With HSE06, we obtain for W on Hf's site next to interstitial H in HfZrO4 [Pc] (polar orthorhombic phase, Hf and Zr in alternate (001) planes, charge -2, spin 1/2, about C1 symmetry, nucleus: Zr with 7 O at 2.03 to 2.35 Å, 3.76 Å from the atom with the most spin) (remark: hardly checked against measurements for such a metal; the isotropic part is numerically unsure by about 3 MHz; the isotropic part lacks core polarization) a zirconium-91 principal hyperfine coupling (smallest in magnitude) of -7.21 MHz, a ⁹¹Zr principal hyperfine coupling constant of intermediate magnitude of -7.43 MHz and a ⁹¹Zr hyperfine interaction tensor eigenvalue of greatest magnitude of -9.36 MHz.
With HSE06, we obtain for a Mg–Cl defect pair (Mg_Zr–Cl_O) in m-zirconia (charge 0, spin 1/2, on the O site with 3 Zr at a mean 2.09 Å, about C1 symmetry, nucleus: Zr with 7 O at 2.05 to 2.33 Å, 2.15 Å from the atom with the most spin) (remark: this charge is never the stable one; the isotropic part is numerically unsure by about 3 MHz; the isotropic part lacks core polarization) a zirconium-91 principal hyperfine coupling (smallest in magnitude) of 9.86 MHz, a ⁹¹Zr principal hyperfine coupling constant of intermediate magnitude of 10.5 MHz and a ⁹¹Zr hyperfine interaction tensor eigenvalue of greatest magnitude of 11.8 MHz.